First-principles data

- Mn<sub>2</sub>FePb<sub>3</sub> [Cmmm]: PET-OMat-S (machine-learned potential) bulk elastic modulus 30 GPa
- Pb<sub>2</sub>STe [R-3m]: DFT (PBEsol) bulk elastic modulus 52 GPa
- MoReGaC [P-3m1], on the lattice of MoMnGaC: PET-OMat-S (machine-learned potential) bulk elastic modulus 273 GPa
- Y<sub>2</sub>Sc<sub>2</sub>O [P4/mmm]: MACE-MPA-0 (machine-learned potential) bulk elastic modulus 75 GPa